Q: What does PET-OMat-S (machine-learned potential) give for trigonal ordered Mg0.75Zn0.25O (#156) (-0.75% biaxial strain in the (0001) plane)?
A: The energy relative to the unstrained cell is 1.019 meV/atom and the mean in-plane stress, positive in tension is -1.799 GPa.

Task: estimate the PET-OMAD-S (machine-learned potential) result for β-Ga2O3 (C2/m) (-1.5% biaxial strain in the (001) plane).
Answer: energy relative to the unstrained cell 4.521 meV/atom and mean in-plane stress, positive in tension -4.626 GPa

Task: estimate the GFN1-xTB (tight binding) result for GaAl2P3 (Imm2) (+2% uniaxial strain along [100]).
Answer: energy relative to the unstrained cell 2.601 meV/atom and uniaxial stress, positive in tension 1.915 GPa

Q: What does PBEsol give for trigonal As3In6NP2 (#156) (+1% biaxial strain in the (0001) plane)?
A: The energy relative to the unstrained cell is 1.842 meV/atom and the mean in-plane stress, positive in tension is 1.189 GPa.

Task: estimate the CHGNet 0.3.0 (machine-learned potential) result for post-perovskite MgGeO3 (Cmcm) (-0.5% biaxial strain in the (100) plane).
Answer: energy relative to the unstrained cell 0.507 meV/atom and mean in-plane stress, positive in tension -1.712 GPa

Q: What does PBEsol give for orthorhombic GePt3Si2TiZr2 (#44) (+1.5% shear strain between [010] and [001])?
A: The energy relative to the unstrained cell is 1.036 meV/atom and the shear stress is 1.218 GPa.

Task: estimate the rigid-ion Morse (force field) result for rock-salt BaO (-1.2% biaxial strain in the (001) plane).
Answer: energy relative to the unstrained cell 2.962 meV/atom and mean in-plane stress, positive in tension -1.966 GPa

Task: estimate the SCAN result for Si (Ia-3) (-0.8% biaxial strain in the (001) plane).
Answer: energy relative to the unstrained cell 1.704 meV/atom and mean in-plane stress, positive in tension -1.843 GPa

Q: What does SevenNet-0 (machine-learned potential) give for monoclinic ordered Na0.5Li0.5AuF4 (#12) (+2.4% biaxial strain in the (001) plane)?
A: The energy relative to the unstrained cell is 3.502 meV/atom and the mean in-plane stress, positive in tension is 1.462 GPa.

Task: estimate the r2SCAN+rVV10 result for 2H-MoTe2 (P63/mmc) (-0.5% uniaxial strain along [11-20]).
Answer: energy relative to the unstrained cell 0.277 meV/atom and uniaxial stress, positive in tension -0.593 GPa

Task: estimate the LDA result for Ag2HgGeSe2Te2 (Fmm2) (-3% uniaxial strain along [100]).
Answer: energy relative to the unstrained cell 3.127 meV/atom and uniaxial stress, positive in tension -1.207 GPa

Task: estimate the PET-OMAD-S (machine-learned potential) result for orthorhombic Al3AsP2 (#44) (-0.8% biaxial strain in the (001) plane).
Answer: energy relative to the unstrained cell 0.948 meV/atom and mean in-plane stress, positive in tension -0.899 GPa

Q: What does TM give for trigonal Cd4Hg2STe5 (#156) (+2% biaxial strain in the (0001) plane, other dimensions held)?
A: The energy relative to the unstrained cell is 6.906 meV/atom and the mean in-plane stress, positive in tension is 1.739 GPa.

Q: What does PBEsol give for rhombohedral ordered CaS0.5Se0.5 (#166) (-1.5% biaxial strain in the (0001) plane)?
A: The energy relative to the unstrained cell is 3.831 meV/atom and the mean in-plane stress, positive in tension is -1.668 GPa.

Q: What does OFR2 give for orthorhombic ordered Mg0.5Zn0.5Te (#26) (+1.2% biaxial strain in the (100) plane)?
A: The energy relative to the unstrained cell is 1.616 meV/atom and the mean in-plane stress, positive in tension is 1.006 GPa.

Task: estimate the MACE-MPA-0 (machine-learned potential) result for monoclinic BiNbO4 (#15) (-2% biaxial strain in the (001) plane).
Answer: energy relative to the unstrained cell 5.877 meV/atom and mean in-plane stress, positive in tension -3.632 GPa